Calculated properties

Formula & Symmetry & Method & Result \\
\hline
Ba$_{2}$AgPuO$_{6}$ & I4/m & r2SCAN & electron effective mass for density of states calculations 9.0 mₑ; electron effective density of states (Nc) at 300 K 6.8e+20 cm⁻³; gap to the next-higher conduction band in the same spin channel 0.00 eV; valence-band hole effective mass 2.6 mₑ; valence-band density-of-states effective mass 4.1 mₑ; valence band effective density of states N$_{v}$ at 300 K 2.1e+20 cm⁻³ \\
BaSnOS & Pbcm & r²SCAN+rVV10 & electron effective mass for density of states calculations 1.9 mₑ; electron effective density of states (Nc) at 300 K 6.5e+19 cm⁻³; energy separation to the next conduction band 0.03 eV; valence-band hole effective mass 4.0 mₑ; valence-band density-of-states effective mass 5.0 mₑ; valence band effective density of states N$_{v}$ at 300 K 2.8e+20 cm⁻³ \\
BaSrAuAs & F$\bar{4}$3m & r²SCAN+rVV10 & electron effective mass for density of states calculations 0.89 mₑ; electron effective density of states (Nc) at 300 K 2.1e+19 cm⁻³; energy separation to the next conduction band 1.11 eV; valence-band hole effective mass 0.31 mₑ; valence-band density-of-states effective mass 1.5 mₑ; valence band effective density of states N$_{v}$ at 300 K 4.5e+19 cm⁻³ \\
C6H6CeNO8S & P-1 & r²SCAN+rVV10 & electron effective mass for density of states calculations 9.1 mₑ; electron effective density of states (Nc) at 300 K 6.9e+20 cm⁻³; gap to the next-higher conduction band in the same spin channel 0.07 eV; energy separation to the opposite-spin conduction band minimum 0.01 eV; valence-band density-of-states effective mass 20 mₑ; valence band effective density of states N$_{v}$ at 300 K 2.2e+21 cm⁻³ \\
CeAl2CmO6 & Imm2 & r²SCAN+U & electron effective mass for density of states calculations 31 mₑ; electron effective density of states (Nc) at 300 K 4.4e+21 cm⁻³; gap to the next-higher conduction band in the same spin channel 0.01 eV; energy separation to the opposite-spin conduction band minimum 0.12 eV; valence-band density-of-states effective mass 22 mₑ; valence band effective density of states N$_{v}$ at 300 K 2.5e+21 cm⁻³ \\
C$_{18}$H$_{18}$N$_{2}$O$_{8}$ & P$\bar{1}$ & r²SCAN+rVV10 & electron effective mass for density of states calculations 2.9 mₑ; electron effective density of states (Nc) at 300 K 1.2e+20 cm⁻³; energy separation to the next conduction band 1.36 eV; valence-band density-of-states effective mass 16 mₑ; valence band effective density of states N$_{v}$ at 300 K 1.6e+21 cm⁻³; energy separation between the two highest valence bands 0.29 eV \\
CsLi2I3 & P-4m2 & r²SCAN+rVV10 & electron effective mass for density of states calculations 0.63 mₑ; electron effective density of states (Nc) at 300 K 1.3e+19 cm⁻³; energy separation to the next conduction band 0.09 eV; valence-band hole effective mass 2.9 mₑ; valence-band density-of-states effective mass 12 mₑ; valence band effective density of states N$_{v}$ at 300 K 1.1e+21 cm⁻³ \\
Cu4Hf7S16 & R3m & r2SCAN & electron effective mass for density of states calculations 0.38 mₑ; electron effective density of states (Nc) at 300 K 6e+18 cm⁻³; energy separation to the next conduction band 0.33 eV; valence-band hole effective mass 1.2 mₑ; valence-band density-of-states effective mass 3.2 mₑ; valence band effective density of states N$_{v}$ at 300 K 1.4e+20 cm⁻³ \\
Li$_{2}$FeSiO$_{4}$ & Pnma & r²SCAN+U & electron effective mass for density of states calculations 0.65 mₑ; electron effective density of states (Nc) at 300 K 1.3e+19 cm⁻³; gap to the next-higher conduction band in the same spin channel 0.24 eV; valence-band density-of-states effective mass 28 mₑ; valence band effective density of states N$_{v}$ at 300 K 3.7e+21 cm⁻³; valence-band separation E$_{v1}$ − E$_{v2}$ within the VBM spin channel 0.00 eV \\
BaBi2SnS6 & R3 & r²SCAN+rVV10 & electron effective mass for density of states calculations 3.6 mₑ; electron effective density of states (Nc) at 300 K 1.7e+20 cm⁻³; energy separation to the next conduction band 0.92 eV; valence-band hole effective mass 0.53 mₑ; valence-band density-of-states effective mass 0.51 mₑ; valence band effective density of states N$_{v}$ at 300 K 9.1e+18 cm⁻³ \\
Pr$_{2}$Mo$_{4}$O$_{15}$ & P$\bar{1}$ & r2SCAN & electron effective mass for density of states calculations 14 mₑ; electron effective density of states (Nc) at 300 K 1.3e+21 cm⁻³; energy separation to the next conduction band 0.23 eV; valence-band hole effective mass 15 mₑ; valence-band density-of-states effective mass 11 mₑ; valence band effective density of states N$_{v}$ at 300 K 9.4e+20 cm⁻³ \\
Np$_{2}$OCl$_{8}$ & Immm & r²SCAN+rVV10 & electron effective mass for density of states calculations 20 mₑ; electron effective density of states (Nc) at 300 K 2.3e+21 cm⁻³; gap to the next-higher conduction band in the same spin channel 0.00 eV; valence-band hole effective mass 6.1 mₑ; valence-band density-of-states effective mass 6.6 mₑ; valence band effective density of states N$_{v}$ at 300 K 4.3e+20 cm⁻³ \\
Fr$_{2}$PbF$_{4}$ & I4/mmm & r2SCAN & electron effective mass for density of states calculations 1.1 mₑ; electron effective density of states (Nc) at 300 K 2.8e+19 cm⁻³; energy separation to the next conduction band 0.22 eV; valence-band hole effective mass 0.64 mₑ; valence-band density-of-states effective mass 1.7 mₑ; valence band effective density of states N$_{v}$ at 300 K 5.8e+19 cm⁻³ \\
Li2MnGeO4 & Pmn21 & r²SCAN+U & electron effective mass for density of states calculations 0.45 mₑ; electron effective density of states (Nc) at 300 K 7.5e+18 cm⁻³; gap to the next-higher conduction band in the same spin channel 2.19 eV; valence-band hole effective mass 19 mₑ; valence-band density-of-states effective mass 18 mₑ; valence band effective density of states N$_{v}$ at 300 K 2e+21 cm⁻³ \\
V$_{5}$O$_{12}$ & P2$_{1}$/c & r²SCAN+U & electron effective mass for density of states calculations 3.3 mₑ; electron effective density of states (Nc) at 300 K 1.5e+20 cm⁻³; gap to the next-higher conduction band in the same spin channel 0.00 eV; energy separation to the opposite-spin conduction band minimum 0.09 eV; valence-band hole effective mass 9.6 mₑ; valence-band density-of-states effective mass 7.4 mₑ \\
C$_{8}$H$_{6}$N$_{4}$OS & P$\bar{1}$ & r²SCAN+rVV10 & electron effective mass for density of states calculations 3.9 mₑ; electron effective density of states (Nc) at 300 K 1.9e+20 cm⁻³; energy separation to the next conduction band 0.18 eV; valence-band hole effective mass 7.2 mₑ; valence-band density-of-states effective mass 8.4 mₑ; valence band effective density of states N$_{v}$ at 300 K 6.1e+20 cm⁻³ \\
ScSe$_{2}$ & C2/m & r2SCAN & electron effective mass for density of states calculations 0.91 mₑ; electron effective density of states (Nc) at 300 K 2.2e+19 cm⁻³; energy separation to the next conduction band 0.66 eV; valence-band hole effective mass 0.43 mₑ; valence-band density-of-states effective mass 0.65 mₑ; valence band effective density of states N$_{v}$ at 300 K 1.3e+19 cm⁻³ \\
Cs2UO2Se2 & C2/m & r²SCAN+rVV10 & electron effective mass for density of states calculations 24 mₑ; electron effective density of states (Nc) at 300 K 3e+21 cm⁻³; energy separation to the next conduction band 0.00 eV; valence-band hole effective mass 3.4 mₑ; valence-band density-of-states effective mass 6.5 mₑ; valence band effective density of states N$_{v}$ at 300 K 4.2e+20 cm⁻³ \\
K$_{2}$LiInP$_{2}$ & Ibam & r²SCAN+rVV10 & electron effective mass for density of states calculations 0.44 mₑ; electron effective density of states (Nc) at 300 K 7.3e+18 cm⁻³; energy separation to the next conduction band 0.04 eV; valence-band hole effective mass 0.96 mₑ; valence-band density-of-states effective mass 1.5 mₑ; valence band effective density of states N$_{v}$ at 300 K 4.6e+19 cm⁻³ \\
Mg$_{3}$Sn(CO$_{3}$)$_{4}$ & R32 & r2SCAN & electron effective mass for density of states calculations 5.1 mₑ; electron effective density of states (Nc) at 300 K 2.9e+20 cm⁻³; energy separation to the next conduction band 0.00 eV; valence-band hole effective mass 5.9 mₑ; valence-band density-of-states effective mass 8.7 mₑ; valence band effective density of states N$_{v}$ at 300 K 6.5e+20 cm⁻³ \\
YIn$_{2}$AlS$_{6}$ & C2/c & r²SCAN+rVV10 & electron effective mass for density of states calculations 0.81 mₑ; electron effective density of states (Nc) at 300 K 1.8e+19 cm⁻³; energy separation to the next conduction band 0.34 eV; valence-band hole effective mass 1.2 mₑ; valence-band density-of-states effective mass 1.5 mₑ; valence band effective density of states N$_{v}$ at 300 K 4.5e+19 cm⁻³ \\
Rb2Zr(AsO4)2 & P-3 & r2SCAN & electron effective mass for density of states calculations 1.1 mₑ; electron effective density of states (Nc) at 300 K 2.8e+19 cm⁻³; energy separation to the next conduction band 0.53 eV; valence-band hole effective mass 18 mₑ; valence-band density-of-states effective mass 27 mₑ; valence band effective density of states N$_{v}$ at 300 K 3.5e+21 cm⁻³ \\
SmOF & R-3m & r2SCAN & electron effective mass for density of states calculations 4.8 mₑ; electron effective density of states (Nc) at 300 K 2.7e+20 cm⁻³; energy separation to the next conduction band 1.50 eV; valence-band hole effective mass 2.6 mₑ; valence-band density-of-states effective mass 8.1 mₑ; valence band effective density of states N$_{v}$ at 300 K 5.8e+20 cm⁻³ \\
Ca$_{2}$AlOsO$_{6}$ & P2$_{1}$/c & r2SCAN & electron effective mass for density of states calculations 2.7 mₑ; electron effective density of states (Nc) at 300 K 1.1e+20 cm⁻³; gap to the next-higher conduction band in the same spin channel 0.26 eV; valence-band hole effective mass 2.1 mₑ; valence-band density-of-states effective mass 2.2 mₑ; valence band effective density of states N$_{v}$ at 300 K 8.1e+19 cm⁻³ \\
Ca$_{2}$ZnAs$_{2}$ & Ibam & r2SCAN & electron effective mass for density of states calculations 0.53 mₑ; electron effective density of states (Nc) at 300 K 9.7e+18 cm⁻³; energy separation to the next conduction band 0.38 eV; valence-band hole effective mass 0.51 mₑ; valence-band density-of-states effective mass 0.59 mₑ; valence band effective density of states N$_{v}$ at 300 K 1.1e+19 cm⁻³ \\
Li$_{5}$Co$_{3}$O$_{8}$ & C2/m & r²SCAN+U & electron effective mass for density of states calculations 25 mₑ; electron effective density of states (Nc) at 300 K 3.2e+21 cm⁻³; gap to the next-higher conduction band in the same spin channel 0.00 eV; valence-band hole effective mass 4.6 mₑ; valence-band density-of-states effective mass 5.9 mₑ; valence band effective density of states N$_{v}$ at 300 K 3.6e+20 cm⁻³ \\
C$_{9}$H$_{15}$NO$_{2}$ & P1 & r²SCAN+rVV10 & electron effective mass for density of states calculations 6.4 mₑ; electron effective density of states (Nc) at 300 K 4e+20 cm⁻³; energy separation to the next conduction band 0.12 eV; valence-band hole effective mass 11 mₑ; valence-band density-of-states effective mass 10 mₑ; valence band effective density of states N$_{v}$ at 300 K 7.9e+20 cm⁻³ \\
Pa2PuO7 & R-3m & r2SCAN & electron effective mass for density of states calculations 8.7 mₑ; electron effective density of states (Nc) at 300 K 6.4e+20 cm⁻³; gap to the next-higher conduction band in the same spin channel 0.14 eV; valence-band hole effective mass 5.3 mₑ; valence-band density-of-states effective mass 6.6 mₑ; valence band effective density of states N$_{v}$ at 300 K 4.2e+20 cm⁻³ \\
CsRbNbCl6 & P-31c & r²SCAN+rVV10 & electron effective mass for density of states calculations 7.1 mₑ; electron effective density of states (Nc) at 300 K 4.8e+20 cm⁻³; gap to the next-higher conduction band in the same spin channel 0.00 eV; energy separation to the opposite-spin conduction band minimum 0.43 eV; valence-band hole effective mass 7.5 mₑ; valence-band density-of-states effective mass 3.8 mₑ \\
CuPCl & R$\bar{3}$m & r²SCAN+rVV10 & electron effective mass for density of states calculations 2.5 mₑ; electron effective density of states (Nc) at 300 K 1e+20 cm⁻³; energy separation to the next conduction band 1.43 eV; valence-band hole effective mass 1.4 mₑ; valence-band density-of-states effective mass 4.6 mₑ; valence band effective density of states N$_{v}$ at 300 K 2.5e+20 cm⁻³ \\
NiV(BO$_{3}$)$_{2}$ & P$\bar{1}$ & r²SCAN+U & electron effective mass for density of states calculations 21 mₑ; electron effective density of states (Nc) at 300 K 2.4e+21 cm⁻³; gap to the next-higher conduction band in the same spin channel 0.13 eV; valence-band hole effective mass 11 mₑ; valence-band density-of-states effective mass 12 mₑ; valence band effective density of states N$_{v}$ at 300 K 1.1e+21 cm⁻³ \\
ZnCoPuO$_{6}$ & P$\bar{3}$1c & r²SCAN+U & electron effective mass for density of states calculations 4.6 mₑ; electron effective density of states (Nc) at 300 K 2.4e+20 cm⁻³; gap to the next-higher conduction band in the same spin channel 0.00 eV; energy separation to the opposite-spin conduction band minimum 0.24 eV; valence-band hole effective mass 4.2 mₑ; valence-band density-of-states effective mass 12 mₑ \\